Formula	Space group	Functional	Density of states within about 0.2 eV of the Fermi level [states/eV per atom]
AgIr₂Mg₆	P3̄m1, trigonal	optB86b-vdW	0.427